Calculations on soddyite (U2SiO8·2H2O) with DFT-HSE06 yield a computed band gap of 4.07 eV.
With DFT-HSE06, we obtain for Zr3GeC2 (No. 194) a computed band gap of 0.00 eV.
With DFT-HSE06, we obtain for C12H8Br2CoN4 (No. 2) a computed band gap of 2.82 eV.
With DFT-r2SCAN, we obtain for MnPd8Au2 (No. 12) a computed band gap of 0.00 eV.
With DFT-HSE06, we obtain for YbCoGaO4 (R3m) a computed band gap of 3.06 eV.
Calculations on CdCrF5 (No. 15) with DFT-HSE06 yield a computed band gap of 5.11 eV.
With DFT-HSE06, we obtain for LuZrF7 (P21) a computed band gap of 8.38 eV.
Calculations on Ag9ZnAl2 (P4/mmm) with DFT-r2SCAN yield a computed band gap of 0.00 eV.